DFT results

ZnGa2S4 (zinc thiogallate) (R-3m, No. 166), two-dimensional structure, thickness of 2 layers / revPBE+D3(BJ) / electron affinity χ: 3.9 eV
Au (gold), (111)-oriented film, approximately 7 Å thick, with Cu on the outermost Au sites / DFT-PBEsol / WF: 4.7 eV